1. C18H4F4N4S4 (space group P-1), at 2 GPa: r2SCAN+D3(BJ) hole mass (harmonic mean over directions) 0.552 m_e
2. Y-Pd-In compound Y3PdIn5 (space group P-62m, no. 189), uniaxial strain ε = -1.5% along [1-100]: HISS density of states within about 0.2 eV of the Fermi level 0.230 states/eV per atom, energy relative to the unstrained cell 1.951 meV/atom, uniaxial stress, positive in tension -1.783 GPa
3. BaSc2B2O7 (space group Cmcm, no. 63): r2SCAN meta-GGA volume 13.5 Å³/atom
4. LuNiSi (lutetium nickel silicide) (space group I4_1md, no. 109): MACE-MPA-0 (machine-learned potential) volume 17.3 Å³/atom